Computed values

In on Hf's site near the interface of amorphous HfO2 on amorphous InGaZnO4, 0.4 Å into the amorphous HfO2 from interface 1, at a site bonded to 6 O by HISS (remark: one site in one model; shallow levels aren't counted; includes a wider rearrangement of the stack) → stable charge state at the VBM of amorphous InGaZnO₄ 1 e, charge state of lowest formation energy at the conduction band minimum of amorphous InGaZnO₄ -1 e
indium zinc oxide (amorphous, 1 In per 3 Zn), In atom (bonded to 5 O; 3.71 Å from the defect) at an O vacancy (charge +2; the missing O was bonded to 1 In and 3 Zn; nearest metals Zn at 2.2 Å, Zn at 2.2 Å, In at 2.6 Å, Zn at 2.6 Å and Zn at 3.5 Å) by LAK on r2SCAN geometries (remark: such values missed their lab check, which had only other elements; a learned potential made the glass) → ¹¹⁵In quadrupole coupling C_Q (eQV_zz/h) 162 MHz
adsorbate-free Co(0001) surface, ordered monolayer of the carboxylic acid C13H23F3O2 (R-COOH → RCOO* + ½ H2, R = 12,12,12-trifluorododecyl), molecules packed at 4.76 per nm², 1 to a cell by rev-vdW-DF2 (remark: not checked against measurements) → reaction energy per molecule relative to the uncoated surface and gas-phase molecules (negative = favorable) -1.95 eV, reaction energy per unit area relative to the uncoated surface and gas-phase molecules (negative = favorable) -9.3 eV/nm², Φ_bare 5.23 eV
gas-phase abstraction Ru(CH2CHCHCH2)(PhEt) + Br → Ru(cyclo[C(CH₂CH₂)CHCHCHCHCH])(CH₂CHCHCH₂) + HBr, PhEt: ethylbenzene by collision-limit rate theory on PW6B95-D3(BJ)//ωB97X-D3(BJ) (remark: not checked against measurements; no saddle was found, and the real rate may be far lower; the pair may be trapped as a complex) → upper bound on log10 k_HPL at 100 °C (k in cm³/molecule/s) -16.0, upper bound on log10 k_HPL at 200 °C (k in cm³/molecule/s) -14.2, upper bound on log10 k_HPL at 300 °C (k in cm³/molecule/s) -13.0, upper bound on log10 k_HPL at 400 °C (k in cm³/molecule/s) -12.1